Calculated properties

Ti6Nb3FeRu2 (Cmmm), uniaxial [100] strain of -1.5%; HISS; theoretical band gap: 0.0 eV
Cd2Sn2SiO8 (C2/m), at 2.5 GPa; r2SCAN; theoretical band gap: 1.6 eV